According to HSE06, Al6F27RbSi2 (C2) has a theoretical bandgap energy of 9.42 eV.
At the r2SCAN level, N4TaZr3 (Pm-3m) shows a theoretical bandgap energy of 0.00 eV.